DFT (r2SCAN) predicts that Al2SiGeO6 (P31m) has an electron effective mass of 0.47 mₑ.